Simulation summary

| crystal | space group | case | method | remark | result |
|---|---|---|---|---|---|
| Al(N(CH3)2)2F adsorbed on a (100)-oriented, aluminum-terminated RuAl substrate | - | - | detailed balance with unit sticking on rev-vdW-DF2 | this method missed its lab check on binding energies | lg(k_des/s⁻¹) at T = 200 °C -15.4; lg(k_des/s⁻¹) at T = 300 °C -9.2; lg(k_des/s⁻¹) at T = 400 °C -4.8 |
| one Co atom on free-standing monolayer GaSe with one Se vacancy in the upper face | - | - | r2SCAN+rVV10 | not checked against measurements; leaving the opening costs more | Eb for penetration through the sheet, from the most stable site 2.76 eV |
| one Nb atom on a free-standing graphene membrane with a H-terminated nanopore made by removing one six-membered ring, with 6 rim atoms bearing one H each | - | - | RPBE on r2SCAN+rVV10 geometries | the same calculation in r2SCAN+rVV10 missed its lab check; a lower state that displaces an atom of the sheet isn't counted | Eb at the lowest-energy site, relative to the free atom (positive = bound) 1.63 eV; energy at the most stable site relative to an adatom on the pristine sheet -0.90 eV |
| second intermediate in the aqueous cleavage of the Si-O bond of SiF3-OSiH3 (a cluster model of SiO2) by water (helped by ethylenediamine) | - | 3 further explicit waters, etchant at 1 mol/L, associative path; at this point: adduct | ωB97M-V/SMD//B3LYP-D4 | - | bond order (Wiberg) of the Si–O linkage to the departing fragment 0.50; IAO atomic charge at the Si centre 1.91 e; IAO charge on the leaving O -1.01 e |
| gas-phase abstraction Cu(iPr-amd) + CH3 → Cu(CH3CH(CH3)NC(CH2)NCH(CH3)CH3) + CH4 | - | iPr-amd: N,N'-diisopropylacetamidinate | PW6B95-D3(BJ)//ωB97X-D3(BJ) | the same calculation in ωB97M-V missed its lab check on transition metals' reaction enthalpies | ΔH of reaction at 298 K -41.5 kJ/mol |
| MoCl4* → MoCl3* + Cl* on Mo(110) precovered with 7.1 NH/nm² | - | periodic surface cell of 1.12 square nanometres | RPBE//rev-vdW-DF2 | the layer has a lower arrangement that the search missed; the barrier may be far too high, as the path may not begin at the reactant's lowest pose; the layer rearranges into a higher form than its reference, and a lower one may exist; the search may have missed a lower arrangement of the layer | transition-state energy referenced to the vapor-phase reactant -1.93 eV; difference in gas-referenced transition-state energy between the covered and clean surfaces (covered − clean) 1.50 eV |
| gas-phase dissociative electron attachment e⁻ + BCl3(NCMe) → BCl2(NCMe)⁻ + Cl | - | NCMe: acetonitrile | B2GP-PLYP-D3(BJ)//ωB97X-D3(BJ) | not checked against measurements | Eth (thermochemical, 0 K) 2.17 eV |
| reaction Ru(acac)2(CO)2* → Ru(acac)(CO)2* + acac* on Ru(0001) precovered with 1.3 acac per nm² | - | 1.59 nm² cell, acac: acetylacetonate | harmonic transition-state theory on r2SCAN+rVV10//rev-vdW-DF2 | the same calculation in rev-vdW-DF2 missed its lab check on clean surfaces' barriers; the barrier may be too high, as the path starts above the reactants' lowest state; the saddle is mainly another motion than the bond's breaking; may be too fast, as any rise to the separated fragments isn't counted | log10(kf/s⁻¹) at 200 °C 2.2; log10(kf/s⁻¹) at 300 °C 4.2; log10(kf/s⁻¹) at 400 °C 5.7 |
| Ti-doped m-HfO2 (P21/c), 12.5 cat% Ti | - | coherent with the (001) plane of the polar phase at -2% biaxial strain, in its own most stable orientation, one SQS supercell (Hf28Ti4O64) | r2SCAN+rVV10 | not checked against measurements | direction-averaged clamped-strain static permittivity 18.7; static relative permittivity perpendicular to the film plane, strain held fixed, long axis along the normal and twofold axis lying in the plane 15.5; mean high-frequency relative permittivity 4.88; lowest principal low-frequency permittivity at constant strain, electronic plus ionic 14.9; ε2^S (static, ε1^S ≤ ε2^S ≤ ε3^S, principal values) 20.3; maximum principal static dielectric constant, strain-clamped 21.0 |
| baddeleyite (zirconium oxide) | - | (Vac_O–C_O) defect complex, charge +1, spin 1/2, on the O site with 4 Zr at a mean 2.21 Å and the O site with 3 Zr at a mean 2.09 Å, about C1 symmetry, nucleus: Zr with 6 O at 2.07 to 2.24 Å and 1 C at 2.38 Å, 2.38 Å from the atom with the most spin | DD-PBE0 on HSE06 geometries | this charge is never the stable one | CQ(⁹¹Zr) -22.7 MHz; net unpaired spin inside the atomic Voronoi polyhedron 0.049 electrons |
| amorphous In-Ga-Zn oxide (In:Ga:Zn = 4:2:3) | - | O atom (bonded to 2 In and 2 Zn; 3.38 Å from the defect) at interstitial H (charge -1; as H on metal; nearest metals Zn at 1.6 Å, In at 2.1 Å, In at 2.9 Å, In at 3.0 Å and In at 3.1 Å) | r2SCAN | such values missed their lab check; a learned potential made the glass; usually not the lowest form at this charge | oxygen-17 quadrupolar coupling C_Q -1.66 MHz; electric-field-gradient (EFG) asymmetry η 0.88 |
| methyl-terminated OSG (SiCOH) with Me/Si ≈ 0.33 (Si30C10O55H30 cell) | - | reaction Si-CH3 + HCl → Si-Cl + CH4 of one molecule with one Si-CH3 bond, attack at the Si of one SiO3C1 unit, 1.84 Å bond taken as typical, leaving C attached to 3 H and 1 Si at 107°, 113° and 114° to this bond | PBE0-D3(BJ) on r2SCAN+rVV10 geometries | not checked against measurements; the glass is a bond-switching model | relative energy ΔE of the reactant complex (free gas + empty glass = 0) -0.41 eV |
| dipolar dissociation (DD) channel e⁻ + CFBr2 → F⁻ + [CBr2]⁺ + e⁻ (gas phase) | - | - | PBE0-D3(BJ)//ωB97X-D3(BJ) | not checked against measurements | Eth (thermochemical, 0 K) 9.78 eV |
| Ge–H bond scission by HF2⁻(aq) in the Ge(GeH3)2F-H cluster model of germanium | - | explicit solvation by 3 further H2O, 1 mol dm⁻³ etchant, by an associative mechanism | LC-ωPBE-D3(BJ)/SMD//B3LYP-D4 | this method missed its lab check; no saddle was found, so a constrained structure stands in for it | first transition-state free energy referenced to the reactants at infinite separation (germanium–fluorine bond formation, 25 °C) 33.2 kJ/mol |
| an extra Cu atom in fluorosilicate glass (SiOF) with 7% F | - | charge +1, mean over cells' lowest sites | r2SCAN | this method missed its lab check; the glass is a bond-switching model | shortest Cu–X distance (X = any atom) 1.89 angstrom |
| amorphous gallium-zinc oxide (2:1 Ga:Zn) | - | Ga atom (neighbours O at 1.83, 1.87, 1.89 and 1.96 Å; nearest metal Zn at 2.76 Å; 1.63 Å from the defect) at an O vacancy (charge +1; the missing O was bonded to 3 Ga; nearest metals Ga at 1.6 Å, Ga at 1.8 Å, Ga at 1.9 Å, Ga at 3.3 Å and Zn at 3.5 Å) | HSE06 on r2SCAN geometries | a learned potential made the glass; it may ionize in a larger cell; this form is never the stable one in HSE06 | Ns↑ − Ns↓ in the atom's PAW sphere 0.025 electrons; p component of the local spin magnetization in the PAW sphere 0.026 electrons; d-orbital spin population in the atom's PAW sphere 0.010 electrons |
| hafnium orthosilicate | I4_1/amd | (Vac_Si–Vac_O) defect complex, q = -1, S = 1/2, approximately C1 symmetry | r2SCAN on HSE06 geometries | this charge is never the stable one | total spin population on the Hf atoms -0.01 electrons; total spin population on the O atoms 1.00 electrons; total spin population on the Si atoms 0.01 electrons |
| gaseous BeCl⁻ | - | singlet, anion of: beryllium monochloride | ωB97X-D3(BJ) | - | zero point energy (ZPE) 0.034 eV; vibrational constant ωe 553 1/cm |
| monoclinic hafnium dioxide | - | Br_O, on O bonded to 3 Hf at 2.08 Å on average, magnetization 0 μB per cell at charge +5 and 1 μB per cell at charge +4 | DD-r2SCAN | it has rearranged away from the named sites; a lower electronic state was found; one charge is never the lowest (negative U); an unsure charge correction; such values missed their lab check | photoluminescence linewidth at 0 K for recombination of a conduction-band electron with the defect in charge state +5 0.73 eV |
| α-cristobalite SiO2(101) with 4.9 single silanols per nm² | - | C atom (in C7H9Ru; bonded to 2 H and 2 C) of the adsorbed product of the step O-H* + Ru(EtCp)(dmpd) → O-Ru(EtCp)* + Hdmpd (dmpd = 2,4-dimethylpentadienyl), coverage 0.61 per nm² | HSE06 ΔSCF on r2SCAN+rVV10 geometries | not checked against measurements; the product may have lower forms | core-level C 1s binding-energy shift (relative to C bonded to 2 H and 2 C in gaseous Ru(EtCp)(dmpd)) 0.18 eV |
| amorphous InGaZnO4 | - | reaction Ga-O + H2 → Ga-H + H-O of one molecule with one Ga-O bond, at one 1.86 Å bond picked as typical, with the attacked Ga bonded to 4 O, and the leaving O to 2 Ga, 1 Zn and 1 In at angles of 83°, 98° and 116° to the bond, with the molecule beside it, before it reacts | r2SCAN+rVV10 | a learned potential made the glass | distance of the departing oxygen atom from the attacked gallium atom 1.86 angstrom; distance from the molecule-derived attacking H to the attacked Ga site 2.02 angstrom; interatomic distance between the reacting molecule's attacking H and the migrating H 0.76 angstrom; distance between the leaving O and the transferred H 2.60 angstrom |
| F_O defect in a-In-Ga-Zn-O with a cation ratio of In:Ga:Zn = 1:4:1 | - | in place of an O atom that had three Ga neighbors at 1.81, 1.93 and 1.94 Å, Fermi level at the bottom of the conduction band, with 1/2 F2 and 1/2 O2 as references | HSE06 | a learned potential made the glass; not checked against measurements; one site in one model | E_f (q = +1) -0.24 eV |
| gaseous [W(OEt)5]2 | - | - | PBE0-D3(BJ) | a ground state's spin is unsure | E(singlet) − E(triplet) -21.5 kJ/mol |
| Cu(cyclo[CCHCHCHCH])(P(CH3)3) adsorbed on Al-terminated θ-CuAl2(001) | - | - | RPBE//rev-vdW-DF2 | the same calculation in rev-vdW-DF2 missed its lab check; some starts fell apart, so it may be short-lived | ΔE_form (ref. Cu(s), CH4(g), PH3(g), H2(g)) 8.10 eV |
| gaseous Ge(SH)3 | - | name: tris(sulfanyl)germanium | binary-encounter-Bethe (BEB) theory on Hartree-Fock orbitals with an ωB97M-V threshold | not checked against measurements | maximum total electron-impact ionization cross section 15.2 Å²; electron impact energy at maximum σ_ion 60 eV |
| gaseous SiF4(NHMe2) | - | name: (dimethylamine)tetrafluorosilicon | ωB97X-D3(BJ) | - | θ_max(F–Si–N) 180 ° |
| layered hexagonal phase of GaN containing calcium at 8.33% and germanium at 8.33% of the cation sites, constrained to stay flat | - | cell and ions relaxed to zero stress, single Ga40Ca4Ge4N48 SQS cell | HSE06 on r2SCAN+rVV10 geometries | this method missed its lab check | calculated bandgap energy (counting any defect levels) 2.35 eV |
| tricarbonyl(1,3-cyclohexadiene)ruthenium adsorbed on amorphous Si3N4 with 4.3 NH2 and 4.3 NH per nm² | - | coverage 0.86 per nm², intact | r2SCAN+rVV10 | one small patch, and a learned potential made the glass; the surface is metastable, as it has a lower form | substrate deformation energy E_def,sub 0.02 eV; adsorbate contribution to the deformation energy 0.01 eV; interaction term of the adsorption energy, with adsorbate and surface in their deformed geometries -0.82 eV; nonlocal dispersion contribution to the adsorption energy -0.50 eV |
| Au4Sc | I4/m | after r2SCAN structural relaxation | r2SCAN with spin–orbit coupling + Boltzmann transport with a constant mean free path | not checked against measurements | transverse ordinary magnetoresistance Δρ/ρ0 (three-axis mean, B × mean free path = 100 T·nm) 0.92 %; transverse ordinary magnetoresistance Δρ/ρ0 (three-axis mean, B × mean free path = 1000 T·nm) 28 %; longitudinal Lorentz-force magnetoresistance Δρ/ρ0 (three-axis mean, B × mean free path = 100 T nm) 0.54 %; longitudinal Lorentz-force magnetoresistance Δρ/ρ0 (three-axis mean, B × mean free path = 1000 T nm) 16 % |
| a shorted capacitor of polar (Pca21) Hf0.5Zr0.5O2 (001) between W(110) electrodes | - | 8 cation planes thick, ordered alloy, bcc W strained to fit the film, abrupt single-domain model, polarization counted from cubic fluorite, with 1/2 H added for each outermost cation at its top interface, polarized away from the top interface, at the interface that the polarization points toward | r2SCAN+rVV10 | not checked against measurements | interfacial Hf–W contact density (Hf in the film, W in the electrode) 15.1 per nm²; minimum distance between Hf in the film and W in the electrode 2.85 angstrom; mean contact distance d(Hf_film–W_electrode) 3.31 angstrom |
| gas-phase dissociation Ge(OH)(dmamp)⁺ → Ge(OH) + dmamp⁺ (rearranged) | - | dmamp: 1-dimethylamino-2-methyl-2-propoxo | ωB97M-V//ωB97X-D3(BJ) | not checked against measurements | dissociation energy at 0 K 1.56 eV |
| corundum (aluminium oxide) | - | N_i, energetically preferred configuration in each charge state | DD-r2SCAN | the same atoms are lower as another defect; a doubtful state; not checked against measurements | (3−/−) level relative to the valence band maximum 7.09 eV; d(ET − EV)/dp, -1/-3 level 26 meV/GPa; pressure derivative of the (-1/-3) level depth below the conduction-band minimum 24 meV/GPa |